Simulation summary

## chlorine incorporated in place of oxygen in an amorphous In-Zn-O network (In-to-Zn ratio of 1 to 3), O site, d(O–Zn) = 1.92, 2.15 Å and d(O–In) = 2.17, 2.43 Å in the pristine structure
r2SCAN results
remark: a learned potential made the glass; not checked against measurements; one site in one model; includes a lasting rearrangement of the glass
Fermi level, counted upwards from the conduction band minimum, at which the ion takes two electrons and parts into a neutral O vacancy and a distant ion (charge +1): 1.07 eV

## Cl on O's site in amorphous InGaZnO4 of low density (5.24 g/cm³), at an O site originally bonded to Ga at 1.82 Å, Ga at 1.89 Å, Zn at 2.03 Å
HSE06 (relaxed in HSE06) results
remark: a learned potential made the glass; not checked against measurements; one site in one model
Fermi level, counted upwards from the conduction band minimum, at which the ion takes two electrons and parts into a neutral O vacancy and a distant ion (charge +1): 0.59 eV

## Cl on O's site in amorphous In-Ga-Zn oxide (In:Ga:Zn = 1:4:1), at an O site originally bonded to Ga at 1.91 Å, Zn at 1.92 Å, In at 2.44 Å
HISS results
remark: a learned potential made the glass; not checked against measurements; one site in one model
Fermi level, counted upwards from the conduction band minimum, at which the ion takes two electrons and parts into a neutral O vacancy and a distant ion (charge +1): 0.44 eV

## chlorine incorporated in place of oxygen in an amorphous Ga-Zn-O network (Ga-to-Zn ratio of 2 to 1), at the oxygen site bound to gallium at 1.82 and 1.84 Å and to zinc at 1.95 Å before defect formation
r2SCAN results
remark: a learned potential made the glass; not checked against measurements; one site in one model
Fermi level, counted upwards from the conduction band minimum, at which the ion takes two electrons and parts into a neutral O vacancy and a distant ion (charge +1): 0.10 eV

## fluorine incorporated in place of oxygen in an amorphous In-Zn-O network (In-to-Zn ratio of 1 to 2), original O-site coordination: 1 Zn + 3 In at 1.99, 2.17, 2.19 and 2.35 Å, respectively
DD-PBE0 results
remark: a learned potential made the glass; not checked against measurements; one site in one model
Fermi level, counted upwards from the conduction band minimum, at which the ion takes two electrons and parts into a neutral O vacancy and a distant ion (charge +1): 0.95 eV